With DFT-r2SCAN, we obtain for Ti2AlN (space group P63/mmc) (MAX-phase structure, in tension along [10-10], other stresses relaxed) a Ti-N bond length (most elongated bond of this type) under a tensile strain of 12.5% of 2.257 Å, a Ti-N bond length (most elongated bond of this type) under a tensile strain of 15% of 2.310 Å, a Ti-N bond length (most elongated bond of this type) under a tensile strain of 17.5% of 2.368 Å, a Ti-N bond length (most elongated bond of this type) under a tensile strain of 20% of 2.428 Å, a Ti-N bond length (most elongated bond of this type) under a tensile strain of 22.5% of 2.486 Å and a Ti-N bond length (most elongated bond of this type) under a tensile strain of 25% of 2.546 Å. With DFT-r2SCAN, we obtain for a periodically ordered alloy containing 1 Hf_Ti per 8 Ti lattice sites in TiN (space group Fm3̄m) (neutral Ti7HfN8 cell of symmetry Fm-3m, in tension along [100], other stresses relaxed) a Ti-N bond length (most elongated bond of this type) under a tensile strain of 0% of 2.103 Å, a Ti-N bond length (most elongated bond of this type) under a tensile strain of 1% of 2.128 Å, a Ti-N bond length (most elongated bond of this type) under a tensile strain of 2.5% of 2.165 Å, a Ti-N bond length (most elongated bond of this type) under a tensile strain of 5% of 2.229 Å, a Ti-N bond length (most elongated bond of this type) under a tensile strain of 7.5% of 2.295 Å and a Ti-N bond length (most elongated bond of this type) under a tensile strain of 10% of 2.363 Å.